DFT results

HSE06 run on Ag2 Ga1 In1 S4 [I-4] finished: computed least direct gap = 1.83 eV
HSE06 run on Ba5Ga6O14 [Cmc21] finished: computed least direct gap = 4.64 eV
HSE06 run on In2Se5 [C2/m] finished: computed least direct gap = 1.77 eV
HSE06 run on Cu2MoO4 [I41/amd] finished: computed least direct gap = 3.08 eV, density = 3.92 g/cm³, energy above competing phases = 31 meV/atom